| Formula | Symmetry | Case | Theory | Remark | Result |
|---|---|---|---|---|---|
| WInO4 | P21/c | -2.4% uniaxial strain along [100] | PBEsol | - | lowest zone-center optical phonon frequency (negative if imaginary) 82.43 cm-1 |
| In3Al2AsSb4 | R3m | - | PET-MAD-S 1.6 (machine-learned potential) | - | lowest zone-center optical phonon frequency (negative if imaginary) 26.95 cm-1 |
| Pd₂TaW | P4mm | - | HSE06 | - | lowest zone-center optical phonon frequency (negative if imaginary) -29.88 cm-1 |
| Al₂AsBi₃Ga₂ | P3m1 | - | PBEsol | metallic, and in good metals electrons carry most of the heat; the lattice part leaves out scattering by electrons, so may be too high | lowest zone-center optical phonon frequency (negative if imaginary) 26.21 cm-1; average lattice thermal conductivity at 300 K 5.722 W m-1 K-1; κL (⊥ c, 300 K) 6.162 W m-1 K-1; mean phonon thermal conductivity κph at 300 K, excluding phonon-isotope scattering 5.736 W m-1 K-1 |
| Pt₂Se₅TeTi | Cm | in the ZrPt₂Se₅Te lattice | r2SCAN+D3(BJ) | - | lowest zone-center optical phonon frequency (negative if imaginary) 21.86 cm-1 |
| Pb₃Se₂Te₃Zn₂ | R3m | in the Hg₃Zn₂Se₂Te₃ lattice | PBEsol | doubtful: this method may have relaxed the cell to another structure than the given one | lowest zone-center optical phonon frequency (negative if imaginary) -38.98 cm-1 |
| Si5C3Ge2 | I-4m2 | -1.6% biaxial strain in the (001) plane | PET-OMAD-S (machine-learned potential) | - | lowest zone-center optical phonon frequency (negative if imaginary) 89.06 cm-1 |
| ZnCd3SeTe3 | R3m | - | PBEsol | - | lowest zone-center optical phonon frequency (negative if imaginary) 24.09 cm-1 |